Calculated properties

ZnF2(100) [P42/mnm] grown on NiWO4(010) [P2/c] | r²SCAN+rVV10 with HSE06 band edges | valence band offset ΔEv (positive if lower in NiWO4): -2.66 eV | conduction band offset ΔEc (positive if lower in NiWO4): -0.395 eV